DFT results

compound  system  functional  remark  ΔE relative to the polar Pca2_1 film [meV per formula unit]
o-Hf$_{0.5}$Zr$_{0.5}$O$_{2}$ (Pca2₁, polar)  epitaxially strained to the (011) plane of the polar phase at 0% biaxial strain, in its own lowest-energy orientation, single Hf$_{16}$Zr$_{16}$O$_{64}$ SQS  DFT (PBEsol)  not checked against measurements  0.0
monoclinic (P21/c) ZrO2 with Nd on 6.25% of the cation sites and compensating vacancies on 1.56% of the O sites  clamped to the polar phase's (111) plane at +2% biaxial strain, in its own lowest orientation, one quasi-random Zr30Nd2O63 cell  HSE06 on r2SCAN+rVV10 geometries  not checked against measurements  -4.3